Calculated properties

PBEsol predicts that Ca5LaN4 in C2/m has a B0 of 60 GPa.
rigid-ion Morse (force field) gives monoclinic Al2SrO4 in C2, monoclinic a B0 of 71 GPa.
PBEsol predicts that tetragonal Cu3MnSr2As4 in P-4m2, tetragonal (remark: not the ground state) has a B0 of 77 GPa.
PBEsol predicts that rhombohedral Ag6NbTa2 in R-3m, rhombohedral has a B0 of 167 GPa.
PBEsol gives monoclinic Bi3Ca3As2PS3 in Cm, monoclinic a B0 of 58 GPa.
PBEsol predicts that Ga4Al2As5P in C222 has a B0 of 73 GPa.
PBEsol predicts that triclinic Zn12SbAs7O24 in P1, triclinic has a B0 of 28 GPa.
PBEsol gives orthorhombic In6AuCuLa2 in Amm2, orthorhombic a B0 of 73 GPa.
PBEsol gives trigonal Al2MoNb3C2 in P3m1, trigonal a B0 of 190 GPa.
MEAM (force field) predicts that tetragonal V2Ti in I4/mmm, tetragonal (remark: doubtful: it relaxed to a cell whose proportions differ from the given one's by over 8%) has a B0 of 158 GPa.
PBEsol gives Cs3K3Te2SSe3 in R3 a B0 of 14 GPa.
PET-OMat-S (machine-learned potential) predicts that La3Pt2NiSn3 in P-62m has a B0 of 87 GPa.
SevenNet-l3i5 (machine-learned potential) predicts that trigonal Zn3CdBe4Te8 in P3m1, trigonal has a B0 of 42 GPa.
PET-OMat-S (machine-learned potential) predicts that orthorhombic Sn3PdInNi6Sb in Pmm2, orthorhombic has a B0 of 118 GPa.
PET-OMat-S (machine-learned potential) gives monoclinic Co2Rh3IrRu4 in C2, monoclinic a B0 of 253 GPa.
MACE-MPA-0 (machine-learned potential) gives monoclinic Y6Sb5Se in C2/m, monoclinic a B0 of 59 GPa.
PET-OMAD-S (machine-learned potential) gives tetragonal In3PtY4 in P4/mmm, tetragonal a B0 of 67 GPa.
PET-MAD-S 1.6 (machine-learned potential) predicts that orthorhombic Ta2ZrGe6 in C222, orthorhombic has a B0 of 128 GPa.
HSEsol predicts that tetragonal Hg3Cd5Te8 in P-4, tetragonal has a B0 of 45 GPa.
PBEsol predicts that hexagonal CuMgP in P-62m, hexagonal has a B0 of 104 GPa.
Stillinger-Weber (force field) gives CdHg3ZnTe5 in R3m a B0 of 45 GPa.
PBEsol predicts that rhombohedral Au4MgCa2Sr in R-3m, rhombohedral has a B0 of 42 GPa.
PBEsol gives orthorhombic MnMgRbCsF6 in Pmmm, orthorhombic a B0 of 71 GPa.
Experimentally, Fe0.60Ni0.40 (alloy, Fm-3m) has a bulk modulus of 129 GPa (paramagnetic-state modulus). PBEsol gives orthorhombic Ni2Fe3 in Pmna, orthorhombic a B0 of 194 GPa.
PBEsol predicts that tetragonal Sc4Mg5 in I4/mmm, tetragonal has a B0 of 47 GPa.
HISS+SOC predicts that orthorhombic LaBaNO in Pmc21, orthorhombic has a B0 of 50 GPa.
PET-MAD-S 1.6 (machine-learned potential) predicts that Hf2Se3 in P21/m has a B0 of 68 GPa.
PBEsol gives Cs2PbSn2Te4 in C2/m a B0 of 20 GPa.
SevenNet-0 (machine-learned potential) gives rhombohedral Nb3TiCN3 in R3m, rhombohedral a B0 of 284 GPa.
SevenNet-l3i5 (machine-learned potential) gives cubic BiAuSr in F-43m, cubic a B0 of 46 GPa.
PBEsol predicts that monoclinic Sn4Sr4O11 in Pm, monoclinic has a B0 of 122 GPa.
Stillinger-Weber (force field) gives Cd3Zn3S2Te4 in Pm a B0 of 58 GPa.